Simulation summary

Crystal, Space group, System, Method, Result
InRbTe2, I4/mcm, -, G0W0@r²SCAN (with r²SCAN's spin-orbit coupling added), calculated G₀W₀+SOC gap difference Eg(direct) − Eg(fundamental) 0.53 eV
AlCdCuTe3, C2221, -, r²SCAN+rVV10, mean surface energy of the equilibrium morphology 0.48 J/m^2; Wulff area ratio A_{hkl}/A_total for the dominant form 31 %; equilibrium morphology flatness 1.07; particle elongation (Gibbs–Wulff construction) 1; sphericity Ψ of the equilibrium particle shape 0.94; energy of formation of a 5 nm nanocrystal -0.311 eV atom⁻¹
Zn5Mn3, Cmmm, -, r²SCAN+rVV10, volumetric mass density 7.36 g/cc; E_compound − E_competing phases 22 meV per atom; cohesive energy Ec 2.44 eV atom⁻¹; density of states at the Fermi energy 0.40 per eV per atom
AgCa2Si2, C2/m, -, DFT-r2SCAN, shear modulus 41 GPa; modulus of elasticity in tension 100 GPa
Gd2CaTe4, P2/m, -, DFT-HSE06, calculated band gap Eg 1.22 eV
Ga2SiS, I-42d, Si antisite on the S site (Si_S), "r²SCAN, against HSE06's band edges", donor CTL below the CB minimum 1.86 eV; acceptor ionization energy ΔEA from the valence band edge 0.26 eV; depth ΔE of the deepest defect level from the closer of Ec and Ev 0.93 eV
SnMgLi2S4, I-4, (103) slab, DFT-r2SCAN, surface formation energy 0.70 J/m^2
ordered Hg0.75Zn0.25S, P-43m, -, DFT-r2SCAN, ε∞ (r2SCAN) 8.70
Nb3Tc, P4/mmm, (102) surface, DFT-r2SCAN, surface formation energy 2.59 J/m^2
CuPrSi, P63/mmc, -, DFT-r2SCAN, volumetric mass density 6.21 g/cc; E_compound − E_competing phases -39 meV per atom; density of states at the Fermi energy 0.41 per eV per atom
Sc2Zr5O13, R3, -, DFT-r2SCAN, shear modulus 100 GPa; modulus of elasticity in tension 259 GPa
In24V7PO56, Fmm2, -, DFT-r2SCAN, calculated band gap Eg 1.83 eV
In2Hg2S, R-3m, (01-15) slab, r²SCAN+rVV10, work function Φ 3.99 eV
Rh2Mg3Y4, P2/m, -, DFT-r2SCAN, E_form -0.46 eV atom⁻¹
Mn2Nb9Ge8, Pnma, -, DFT-r2SCAN, maximum local moment m_max 3.44 Bohr magnetons; saturation magnetization 0.00 T; absolute spin polarisation at the Fermi level 0.00 %; energy change from FM to the most stable non-FM ordering -35 meV per magnetic atom
In4KCl5, Immm, -, DFT-HSE06, calculated lowest direct bandgap 2.55 eV; calculated band-gap energy (incl. SOC) 2.53 eV; volumetric mass density 3.36 g/cc; E_compound − E_competing phases 60 meV per atom